DFT results

compound	system	theory	remark	adsorption energy with surface reaction, referenced to the gas-phase molecule (exothermic negative) [eV]
ZrCp(NMe2)3 adsorbed on dried amorphous SiO2, with strained, exposed Si and 1.4 free OH per nm²	coverage 0.69 per nm², reacted: split into ZrC9H17N2 (on O) and C2H6N (on Si), 1 Zr-N bond opened	RPBE-D3//r2SCAN+rVV10	the same calculation in r2SCAN+rVV10 missed its lab check; one small patch, and a learned potential made the glass; the surface is metastable, as it has a lower form; other products may be lower	-3.57